DFT results

Compound	Space group	Theory	E$_{form}$ [eV/atom]
V$_{4}$GaAsN$_{2}$	P-6m2	r²SCAN	-0.8
Zr$_{2}$Co$_{3}$Pt$_{3}$	Pmmm	r²SCAN	-0.6
K3NpO4(O2)2	P21/c	r²SCAN	-1.8
MnPtSbO$_{6}$	C2/c	r2SCAN+U	-1.4
Zn$_{3}$Ga$_{2}$Se$_{6}$	R3	r²SCAN	-0.8
Ca2Ni4AsP3	P-4m2	r²SCAN	-0.8
Rb$_{2}$KSbSe$_{4}$	I-42m	r2SCAN+rVV10	-1.0
SrNiGeSi$_{2}$	I4mm	r²SCAN	-0.4
CaAu8Ga4	I4/mmm	r²SCAN	-0.3
Sr$_{2}$ZnGa$_{3}$Ge$_{4}$	P-4m2	r²SCAN	-0.4
EuPaP2	R-3m	r²SCAN	-1.5
CrPd$_{5}$P	P4/mmm	r²SCAN	-0.4